Computed values

According to r²SCAN, a neutral Ga-on-Au antisite (5-fold site) in Ba2Au3AgGa4 (P-4m2) (30-atom cell, from the pure elements) has a ΔEf of 0.3 eV.

At the r²SCAN level, a neutral vacancy on the Fe sublattice (site 1 of 4) in rhombohedral Fe7Ni (R-3m) (32-atom cell, Fe-rich growth conditions) (remark: doubtful: it includes the strain energy of another functional's geometry) shows a ΔEf of 2.1 eV.

At the rev-vdW-DF2 level, a neutral Se-on-Mg antisite defect in tetragonal Al2MgSe4 (P-42m) (supercell size: 28 atoms, reference: pure elements) (remark: doubtful: it includes the strain energy of another functional's geometry) shows a ΔEf of 3.9 eV.

At the BLYP level, a neutral F interstitial in In8PAs6Sb (Pmm2) (32-atom cell, from the pure elements) (remark: doubtful: it includes the strain energy of another functional's geometry) shows a ΔEf of -2.0 eV.

At the DFT-LDA level, a neutral Al vacancy (next to 6 Al, 4 Ir and 4 Ni) in Ir2RhNiAl4 (P4mm) (32-atom cell, from the pure elements) (remark: doubtful: it includes the strain energy of another functional's geometry) shows a ΔEf of 2.6 eV.

According to GGA-PBEsol, a neutral vacancy on the Ti sublattice in tetragonal SnTiZr2 (P4/mmm) (supercell size: 32 atoms, reference: pure elements) has a ΔEf of 1.5 eV.

According to GGA-PBEsol, a neutral vacancy on the Al sublattice (next to 5 Al, 8 Cu and 1 Ti) in monoclinic Al5Cu7Ti (C2) (supercell size: 26 atoms, reference: pure elements) has a ΔEf of 2.4 eV.

According to r2SCAN+SOC, a neutral vacancy on the Mo sublattice (10-fold site) in tetragonal Mo3Si4 (I4/mmm) (35-atom cell, Si-rich growth conditions) (remark: doubtful: it includes the strain energy of another functional's geometry) has a ΔEf of 3.3 eV.

According to DFT-LDA, a neutral In-on-Al antisite defect (site 3 of 3) in monoclinic ordered In0.4Al0.6As (Cm) (supercell size: 30 atoms, reference: pure elements) (remark: doubtful: it includes the strain energy of another functional's geometry) has a ΔEf of 0.5 eV.

According to GGA-PBEsol, a neutral Te-on-Hg antisite (site 3 of 3) in MgHg3Zn2Te6 (P3m1) (36-atom cell, from the pure elements) has a ΔEf of 1.7 eV.

According to SevenNet-l3i5 (machine-learned potential), a neutral Nb-on-Co antisite defect in orthorhombic CoNbNiRu (Pmmm) (supercell size: 32 atoms, reference: pure elements) has a ΔEf of 0.0 eV.

According to r²SCAN, a neutral Si-on-Ga antisite defect in tetragonal GaSi2Y2 (P4/mbm) (supercell size: 30 atoms, reference: pure elements) has a ΔEf of 0.6 eV.